At the DFT (r2SCAN) level, Cr_Si at the Si core of the vacancy-type Frank partial dislocation in hexagonal SiC (P6_3mc) (4H polytype, b = 1/4[0001], line direction ⟨11-20⟩, fault plane (0001), lowest-energy core found, one defect every 12.3 Å along the line) shows a dNN(Cr) at the dislocation core, q = -1 of 2.03 Å, a Löwdin charge on Cr at the dislocation core in charge state -1 of 0.98 e, a Hirshfeld moment on the Cr atom at the dislocation core (q = -1) of 2.73 μ_B, a distance r from the core center, most stable site, charge state -1 of 1.7 Å and an excess Voronoi volume, in the undecorated dislocation core, of the lowest-energy site for defect charge -1 of 11.2 %.